First-principles data

## LaY<sub>2</sub>Co<sub>4</sub>In<sub>2</sub> [C2/m, #12]
r²SCAN results
average In-site bond length (5 nearest neighbors): 2.678 angstrom